Computed values

In<sub>3</sub>Ga<sub>2</sub> in C2/c by r2SCAN meta-GGA => unscreened plasma energy of free electrons 6.56 eV, least unscreened plasma energy over polarisations 5.77 eV, lowest plasmon 11.93 eV, plasmonic quality −ε1/ε2 at 633 nm 1.3, sunlight absorbed by an opaque piece 17 %, daylight through a 10 nm film 12 %
Y<sub>2</sub>PtSi<sub>3</sub> in Fmmm by r2SCAN meta-GGA => unscreened plasma energy of free electrons 3.40 eV, least unscreened plasma energy over polarisations 2.75 eV, lowest plasmon 15.18 eV, sunlight absorbed by an opaque piece 53 %, daylight through a 10 nm film 24 %, width of hyperbolic range 0.00 eV
TiMn<sub>2</sub>AlC<sub>2</sub> in P6<sub>3</sub>/mmc by r2SCAN meta-GGA => unscreened plasma energy of free electrons 2.76 eV, least unscreened plasma energy over polarisations 0.90 eV, lowest plasmon 13.09 eV, sunlight absorbed by an opaque piece 47 %, daylight through a 10 nm film 19 %, width of hyperbolic range 0.00 eV
Bi4AuTe7 in P-3m1 by r²SCAN+rVV10 => unscreened plasma energy of free electrons 1.62 eV, least unscreened plasma energy over polarisations 0.99 eV, lowest plasmon 16.46 eV, sunlight absorbed by an opaque piece 38 %, daylight through a 10 nm film 8 %, width of hyperbolic range 0.00 eV
Mg<sub>3</sub>TiPd<sub>4</sub> in P4/mmm by r2SCAN meta-GGA => unscreened plasma energy of free electrons 4.85 eV, least unscreened plasma energy over polarisations 4.75 eV, lowest plasmon 12.38 eV, plasmonic quality −ε1/ε2 at 633 nm 0.63, sunlight absorbed by an opaque piece 34 %, daylight through a 10 nm film 35 %
Ta<sub>2</sub>FeCo in Amm2 by r2SCAN meta-GGA => unscreened plasma energy of free electrons 4.07 eV, least unscreened plasma energy over polarisations 2.87 eV, lowest plasmon 18.99 eV, sunlight absorbed by an opaque piece 41 %, daylight through a 10 nm film 15 %, width of hyperbolic range 0.00 eV
Pd<sub>5</sub>In<sub>2</sub>Bi in I4/mmm by r2SCAN meta-GGA => unscreened plasma energy of free electrons 5.42 eV, least unscreened plasma energy over polarisations 4.43 eV, lowest plasmon 11.40 eV, plasmonic quality −ε1/ε2 at 633 nm 0.57, sunlight absorbed by an opaque piece 35 %, daylight through a 10 nm film 33 %
Y<sub>5</sub>Ir<sub>4</sub>Cu in P4/mmm by r2SCAN meta-GGA => unscreened plasma energy of free electrons 3.76 eV, lowest plasmon 11.20 eV, plasmonic quality −ε1/ε2 at 633 nm 0.98, sunlight absorbed by an opaque piece 37 %, daylight through a 10 nm film 47 %, width of hyperbolic range 0.00 eV
MgPd<sub>9</sub>In<sub>2</sub> in P4/mmm by r2SCAN meta-GGA => unscreened plasma energy of free electrons 4.83 eV, least unscreened plasma energy over polarisations 4.57 eV, plasmonic quality −ε1/ε2 at 633 nm 0.30, sunlight absorbed by an opaque piece 35 %, daylight through a 10 nm film 20 %, width of hyperbolic range 0.00 eV
Cu2Au7Al2 in Immm by r2SCAN meta-GGA => unscreened plasma energy of free electrons 6.58 eV, least unscreened plasma energy over polarisations 6.11 eV, lowest plasmon 12.43 eV, plasmonic quality −ε1/ε2 at 633 nm 1.2, sunlight absorbed by an opaque piece 27 %, daylight through a 10 nm film 36 %
BaCuZnGa<sub>2</sub> in I-4m2 by r2SCAN meta-GGA => unscreened plasma energy of free electrons 4.74 eV, least unscreened plasma energy over polarisations 4.66 eV, lowest plasmon 11.67 eV, plasmonic quality −ε1/ε2 at 633 nm 0.34, sunlight absorbed by an opaque piece 40 %, daylight through a 10 nm film 31 %
Nb2RhIr3 in Cmmm by r2SCAN meta-GGA => unscreened plasma energy of free electrons 4.13 eV, least unscreened plasma energy over polarisations 3.13 eV, sunlight absorbed by an opaque piece 38 %, daylight through a 10 nm film 10 %, width of hyperbolic range 0.00 eV, mean interband ε2 from 800 to 2500 nm 41
Sc<sub>2</sub>RhPt<sub>5</sub> in Pbam by r2SCAN meta-GGA => unscreened plasma energy of free electrons 4.75 eV, least unscreened plasma energy over polarisations 4.54 eV, lowest plasmon 11.61 eV, sunlight absorbed by an opaque piece 41 %, daylight through a 10 nm film 14 %, width of hyperbolic range 0.00 eV
La<sub>6</sub>Rh<sub>2</sub>In in C2/m by r2SCAN meta-GGA => unscreened plasma energy of free electrons 2.80 eV, least unscreened plasma energy over polarisations 2.70 eV, lowest plasmon 10.96 eV, plasmonic quality −ε1/ε2 at 633 nm 0.20, sunlight absorbed by an opaque piece 39 %, daylight through a 10 nm film 23 %
AgAu2Cd4 in R-3m by r2SCAN meta-GGA => unscreened plasma energy of free electrons 7.17 eV, least unscreened plasma energy over polarisations 6.35 eV, lowest plasmon 6.97 eV, plasmonic quality −ε1/ε2 at 633 nm 3.1, sunlight absorbed by an opaque piece 19 %, daylight through a 10 nm film 45 %
V<sub>5</sub>Mn<sub>4</sub>Pd in P4/mmm by r2SCAN meta-GGA => unscreened plasma energy of free electrons 4.28 eV, lowest plasmon 11.67 eV, sunlight absorbed by an opaque piece 43 %, daylight through a 10 nm film 25 %, width of hyperbolic range 0.00 eV, mean interband ε2 from 800 to 2500 nm 32